AgSiBO₄ (space group I-4, No. 82) | r2SCAN | bulk over shear modulus 2.38 | longitudinal sound speed 6.89 km/s | transverse sound speed 3.57 km/s | mean sound speed 4.00 km/s | Debye temperature 532 K | minimum lattice thermal conductivity 1.6 W/(m K)